{"formula": "MnAu3In", "sg": "P21/m", "xc": "r²SCAN", "calculated band gap including spin-orbit coupling [eV]": 0.00}